DFT results

transition-state theory on optB88-vdW//r2SCAN+rVV10 gives the reaction Hf(NMe2)4 → C8H23HfN4* + H* (by C-H scission; Hf(NMe2)4 = tetrakis(dimethylamido)hafnium) at a full inhibitor layer of (dimethylamino)trimethylsilane (bound by SiMe3(NMe2) → SiC5H14N* + ½ H2; 1.9 per nm²), less one molecule per cell, on clean (0001) surface of ruthenium (1.57 nm² cell, gas at 10 Pa) (remark: not checked against measurements; an unconfirmed saddle; the inhibitors move aside, over an unknown barrier; with estimated vibrations) a common logarithm of the forward reaction rate coefficient (per second, from the adsorbed state) at 250 °C of 12.8, a lg(k_rev/s⁻¹), T = 250 °C of 4.0 and a log10 of the reactive sticking coefficient at 250 °C of 0.0.
ωB97M-V/SMD//B3LYP-D4 with no outer waters gives aqueous-phase ligand substitution ([Cu(H₂O)₄]⁺ + C₃H₁₀N₂ → [Cu(C₃H₁₀N₂)(H₂O)]⁺ + 3 H₂O) (ligand, in any protonation state: 1,3-diaminopropane) (remark: this method missed its lab check; the method's mean absolute error on like measurements is 8.1 log units) a common logarithm of the equilibrium binding constant at 25 °C of 12.2 and a ΔG°_rxn(25 °C) of -69.9 kJ/mol.
transition-state theory with Eckart tunneling on ωB97M-V//ωB97X-D3(BJ) gives the gas-phase abstraction Ru(EtCp)2 + CH3 → Ru(cyclo[C(CH2CH2)CHCHCHCH])(EtCp) + CH4 (remark: not checked against measurements) a log10 of the per-collision reaction probability at 100 °C in the high-pressure limit of -10.6, a log10 of the per-collision reaction probability at 200 °C in the high-pressure limit of -9.4, a log10 of the per-collision reaction probability at 300 °C in the high-pressure limit of -8.5 and a log10 of the per-collision reaction probability at 400 °C in the high-pressure limit of -7.9.
r2SCAN+rVV10 predicts that Bi(OtBu)3 adsorbed on α-cristobalite SiO2(101) with 4.9 single silanols per nm² (coverage 0.61 per nm², intact) has a smallest H-acceptor separation among surface-donated O-H···O hydrogen bonds of 1.63 angstrom, a largest Δd(Bi-O) on adsorption of 0.074 angstrom and a largest Δd(C-O) on adsorption of 0.022 angstrom.
r2SCAN-D4//ωB97X-D3(BJ) predicts that the gas-phase dissociative electron attachment e⁻ + ZnMe2(OMe2) → ZnMe(OMe2) + CH3⁻ (remark: not checked against measurements) has an Eth (thermochemical, 0 K) of 3.10 eV.
transition-state theory on rev-vdW-DF2//r2SCAN+rVV10 gives bis(ethylcyclopentadienyl)ruthenium adsorbed on a full inhibitor layer of 3-hexyne (bound by hexyne → C6H9* + ½ H2; 3.4 per nm²), less one molecule per cell, on bare Co(0001) (1.47 nm² cell, gas at 10 Pa) (remark: not checked against measurements; with estimated vibrations) a lg θeq for molecular adsorption at 250 °C, with no reactions considered of -8.3.
rev-vdW-DF2 gives the surface reaction H₂O_ads → OH_ads + H_ads on Mo(110) with 8.0 × 10¹⁴ cm⁻² of preadsorbed O (1.12 nm² cell) (remark: the barrier may be too high, as the path starts above the reactants' lowest state) a transition-state O–H bond length for the bond being broken of 1.22 angstrom, an absolute value of the transition-state imaginary frequency, frozen slab of 1233 cm-1, a Bader charge on the adsorbate in the transition state (net) of -0.33 e and a ZPE(TS) − ZPE(reactant state) of -0.20 eV.
DFT (r2SCAN) gives a stack of SiO2 on relaxed Si0.5Ge0.5(001) (interface 1) (remark: one small model of the interface; the alloy is an ordered stand-in; the same calculation in HSE06 missed its lab check) a ΔEV = EV(Si₀.₅Ge₀.₅) − EV(a-SiO₂) of 3.65 eV and a conduction band offset (CBO) of amorphous SiO₂ relative to Si₀.₅Ge₀.₅, positive if the amorphous SiO₂ CBM is higher of 2.11 eV.
r2SCAN-D4//ωB97X-D3(BJ) predicts that gaseous IrHCl2 (name: dichlorohydridoiridium) (remark: not checked against measurements) has a vertical ionization energy of 9.48 eV, an adiabatic IE of 9.45 eV, an E(neutral) − E(anion) with both at the neutral equilibrium geometry of 2.56 eV, an adiabatic electron affinity of 2.70 eV and a vertical photodetachment energy of the anion of 2.86 eV.
dielectric-dependent r2SCAN hybrid on r2SCAN geometries gives the perfect dislocation of 60° character in aluminum phosphide AlP [F4̄3m] (Burgers vector 1/2⟨110⟩, line along ⟨110⟩, glide plane (111), core structure: shuffle set, with a fivefold column, dipole array with cores 18 Å apart) (remark: the same calculation in HSE06 missed its lab check) a highest occupied level relative to the bulk VBM, over both cores (bulk band gap 2.58 eV) of 0.90 eV and a lowest unoccupied level relative to the bulk VBM (over both cores, bulk band gap 2.58 eV) of 1.63 eV.
binary-encounter-Bethe (BEB) theory on Hartree-Fock orbitals with an ωB97M-V threshold predicts that gaseous HfI(NMe2)3 (name: tris(dimethylamido)iodohafnium) (remark: not checked against measurements; Hartree-Fock's electronic state may differ from DFT's) has a maximum total electron-impact ionization cross section of 32.4 Å² and an electron energy at the ionization cross section maximum of 71 eV.
DFT (r2SCAN) gives the cadmium telluride CdTe [F4̄3m] (in shear on (111) along [11-2], other stresses relaxed) a shear component of the Cauchy stress at an imposed shear strain of 42% of 1.95 GPa, a shear component of the Cauchy stress at an imposed shear strain of 45.5% of 2.02 GPa, a shear component of the Cauchy stress at an imposed shear strain of 49% of 2.08 GPa, a shear component of the Cauchy stress at an imposed shear strain of 51.3% of 2.07 GPa, a shear component of the Cauchy stress at an imposed shear strain of 52.5% of 2.08 GPa and a shear component of the Cauchy stress at an imposed shear strain of 54.2% of 2.05 GPa.
optB88-vdW//rev-vdW-DF2 predicts that the reaction SiF4* → SiF3* + F* on Ir(211) precovered with 16.4 Si per nm² (1.09 nm² cell) (remark: not checked against measurements; the surface itself rearranges; the layer rearranges into a lower form than its reference; the layer is metastable) has a surface reaction energy ΔE, each adsorbate in its own cell of -0.72 eV.
r2SCAN+rVV10 gives the reaction Ge2H6(g) → GeH3* + GeH3* (dissociative adsorption) at the two atoms of one dimer (bare Si and bare Si) on otherwise H-covered Si0.5Ge0.5(001)-2×1 (2.46 nm² cell) (remark: not checked against measurements; one random arrangement of the alloy) a precursor-state adsorption energy before reaction (negative = bound) of -0.51 eV and an energy of the product relative to the separated reactants of -2.63 eV.
DD-PBE0 + transition-state theory with r2SCAN prefactors gives oxygen vacancy, low-density amorphous InGaZnO₄, 4.75 g/cc (168-atom sample no. 4) (remark: a learned potential made the glass; not checked against measurements; corrected for the glass's own relaxation) an activation energy for defect diffusion (charge +2, 100–400 °C) of 1.56 eV and a log10 D0 (cm²/s), q = +2, 100–400 °C of -1.1.
transition-state theory on rev-vdW-DF2//r2SCAN+rVV10 gives the etch step (*N)2(*NH)SiH + HF(g) + H2O(g) → (*N)2(*NH)SiF + H2(g) + H2O(g) (HF replacing H, with H2O as the proton's relay) on β-Si3N4(0001) with 6.0 NH2 and 6.0 NH per nm² (1.50 nm² cell) (remark: r2SCAN+rVV10 missed its lab check on barriers; a higher saddle may lie on the way) a log₁₀[k(25 °C)/s⁻¹] for reaction from the adsorbed complex of -17.2, a log₁₀[k(250 °C)/s⁻¹] for reaction from the adsorbed complex of -4.4 and a log₁₀[k(600 °C)/s⁻¹] for reaction from the adsorbed complex of 2.4.